DFT results

damiaoite (PtIn<sub>2</sub>), Hg at the In position, 1 in 16 / r2SCAN meta-GGA / lattice constant a 6.406 Å / ⟨d<sub>NN</sub>⟩ (dopant site, 4-fold coordination) 2.824 Å / volumetric strain based on volume per atom 0.102 %
platinum tantalum sulfide (PtTa<sub>2</sub>S<sub>6</sub>) (C2/m), As at the S position (site 1 of 3), 1 in 18 / r2SCAN+D3(BJ) / lattice constant a 11.95 Å / length of lattice vector b 3.253 Å / lattice parameter c 9.975 Å / ⟨d<sub>NN</sub>⟩ (dopant site, 3-fold coordination) 2.597 Å / volumetric strain based on volume per atom 0.283 %
calcium tin sulfide (CaSn<sub>2</sub>S<sub>4</sub>) (Ama2) / r2SCAN meta-GGA / lattice constant a 9.658 Å / length of lattice vector b 10.10 Å / lattice parameter c 7.299 Å
Sb<sub>2</sub>AsS<sub>2</sub> (C2/m), Mo at the Sb position (3-fold site), 1 in 12 / r2SCAN+rVV10 / lattice constant a 10.79 Å / length of lattice vector b 3.955 Å / lattice parameter c 12.07 Å / ⟨d<sub>NN</sub>⟩ (dopant site, 3-fold coordination) 2.541 Å / volumetric strain based on volume per atom -3.117 %
tantalum pentoxide (Ta<sub>2</sub>O<sub>5</sub>) (Cmmm), Sn at the Ta position, 8.33% Sn / r2SCAN meta-GGA / lattice constant a 3.849 Å / length of lattice vector b 13.06 Å / lattice parameter c 3.866 Å / ⟨d<sub>NN</sub>⟩ (dopant site, 6-fold coordination) 2.042 Å / volumetric strain based on volume per atom 0.735 %
fct CoPt, Mn at the Co position, 25% Mn / GGA-PBEsol / lattice constant a 2.672 Å / lattice parameter c 3.691 Å / ⟨d<sub>NN</sub>⟩ (dopant site, 12-fold coordination) 2.651 Å / volumetric strain based on volume per atom 1.716 %
Nb3Ir (Pm-3n), Sb substituting for Ir, 1 in 8 / r2SCAN meta-GGA / lattice constant a 5.165 Å / ⟨d<sub>NN</sub>⟩ (dopant site, 12-fold coordination) 2.918 Å / volumetric strain based on volume per atom 0.906 %
strontium niobium oxide (Sr<sub>4</sub>Nb<sub>3</sub>O<sub>10</sub>) (I4/mmm), Ba at the Sr position (9-fold site), 1 in 8 / r2SCAN meta-GGA / lattice constant a 4.044 Å / lattice parameter c 28.91 Å / volumetric strain based on volume per atom 1.094 %
Cu3V2O8 (P21/c), Si substituting for V, 1 in 4 / r2SCAN meta-GGA (remark: not the ground state) / lattice constant a 6.145 Å / length of lattice vector b 7.839 Å / lattice parameter c 6.429 Å / ⟨d<sub>NN</sub>⟩ (dopant site, 4-fold coordination) 1.646 Å / volumetric strain based on volume per atom -2.356 %
SnSi6CGe6 (Cm), Bi substituting for Ge (site 6 of 6), 1 in 18 / r2SCAN meta-GGA / lattice constant a 16.69 Å / length of lattice vector b 3.898 Å / lattice parameter c 9.501 Å / ⟨d<sub>NN</sub>⟩ (dopant site, 4-fold coordination) 2.712 Å / volumetric strain based on volume per atom 1.571 %
MoSSe (Pmma) / r2SCAN+D3(BJ) / lattice constant a 12.71 Å / length of lattice vector b 3.235 Å / lattice parameter c 5.597 Å
silver cadmium aluminum telluride (AgCd<sub>2</sub>AlTe<sub>4</sub>) (I-42m), P at the Te position, 1 in 16 / r2SCAN meta-GGA / lattice constant a 6.432 Å / lattice parameter c 12.46 Å / ⟨d<sub>NN</sub>⟩ (dopant site, 4-fold coordination) 2.454 Å / volumetric strain based on volume per atom -2.236 %
red lead (Pb<sub>3</sub>O<sub>4</sub>) (Pbam), Pd at the Pb position (site 1 of 2), 1 in 12 / r2SCAN meta-GGA (remark: doubtful) / lattice constant a 6.901 Å
calcium magnesium rhodium arsenide (Ca<sub>2</sub>MgRh<sub>4</sub>As<sub>3</sub>) (P-4m2), P at the As position (4-fold site), 1 in 12 / r2SCAN meta-GGA / lattice constant a 4.001 Å / lattice parameter c 11.06 Å / ⟨d<sub>NN</sub>⟩ (dopant site, 4-fold coordination) 2.308 Å / volumetric strain based on volume per atom -0.710 %
niobium tin sulfide (NbSn<sub>3</sub>S<sub>8</sub>), Ta at the Nb position in a sheet, 1 in 4 / r2SCAN meta-GGA / lattice constant a 3.598 Å / length of lattice vector b 12.88 Å / thickness d from the bottommost to the topmost atom 3.035 Å / ⟨d<sub>NN</sub>⟩ (dopant site, 6-fold coordination) 2.479 Å / per-atom area change ΔA/A<sub>0</sub> -0.017 %
Cu<sub>2</sub>CdSnSSe<sub>3</sub> (Cm), Te at the Se position (site 2 of 2), 1 in 12 / r2SCAN meta-GGA / lattice constant a 8.208 Å / length of lattice vector b 8.224 Å / lattice parameter c 6.995 Å / ⟨d<sub>NN</sub>⟩ (dopant site, 4-fold coordination) 2.663 Å / volumetric strain based on volume per atom 1.396 %